Computed values

Calculations on hexagonal SnPtLu (P-62m, No. 189) (r2SCAN-optimized geometry) with DFT (r2SCAN) yield a Fermi velocity averaged over the Fermi surface of 5.77 ×10⁵ m/s.
Calculations on Co substituting for Al at the Σ3 (112)[1-10] symmetric tilt grain boundary in CsCl-type NiAl (4.98 solute atoms per nm²) with PBEsol + Landauer transport (remark: the same calculation in r2SCAN missed its lab check on pure metals' clean boundaries; the solute changed the boundary's structure; the functionals differ widely on the added resistance; what a magnetic solute adds depends strongly on the functional; the functionals differ on the solute's moment; may not be converged; its magnetic state is unsure) yield an excess specific resistance relative to the clean boundary of 0.439 fΩ m², a resistance–area product (RA) of 0.719 fΩ m², a ⟨R⟩, average electron reflection probability of 43.1 % and an area-normalised Landauer conductance, G/A of 0.5985 ×10¹⁵ S/m².